Calculated properties

AM05 gives Na2Li2ZrS3O (space group Cm) (remark: doubtful: it includes the strain energy of another functional's geometry) an excess enthalpy over a mechanical mixture of C2/m Na2Li2ZrO4 and C2/m Na2Li2ZrS4 of -3.914 meV atom⁻¹.